DFT results

rVV10 predicts that a sheet of ordered Ge₀.₂₅Sn₀.₇₅O has a calculated E_gap of 2.4 eV.
DFT-PBEsol predicts that orthorhombic ZrTaW₂Si₈ (space group C222) (-3% uniaxial strain parallel to [100]) has a unit cell dimension a of 8.159 Å, a b-axis lattice constant of 8.726 Å, a unit cell dimension c of 4.745 Å, a ρ of 8.500 g/cm^3, an average nearest-neighbor distance ⟨dNN⟩ of 2.548 Å and a minimum first-shell coordination distance d_min of Ta of 2.572 Å.
DFT (LDA) gives rhombohedral scandium orthoaluminate (space group R3c) ((0001) plane strained biaxially by +0.8%) a calculated E_gap of 4.7 eV.
DFT-PBEsol predicts that trigonal ordered Si₀.₅Ge₀.₅ (space group P3m1) (under 2 GPa pressure) has a mean atomic volume of 21 Å³ per atom.
CHGNet 0.3.0 (machine-learned potential) predicts that tetragonal ordered Cd₀.₅Zn₀.₅S (space group P4̄m2) (constrained to the CdZnSe₂ lattice) (remark: without LO-TO splitting) has a maximum zone-center phonon frequency (no LO-TO splitting) of 227 cm⁻¹.
DFT (r2SCAN) gives AlW2Mo3 (space group Pm) a mean atomic volume of 16 Å³ per atom.
PBE+U predicts that rhombohedral Ag₂CrI₆O₁₈ (space group R3̄) has a formation energy from the elements of -0.9 eV atom⁻¹.
DFT-PBE gives IrAl5Cu (space group P-6m2) (+3% biaxial strain in the (0001) plane) an average DOS within approximately ±0.4 eV of the Fermi level of 0.401 states/eV per atom and an average of the two in-plane principal stresses (tension taken as positive) of 3.136 GPa.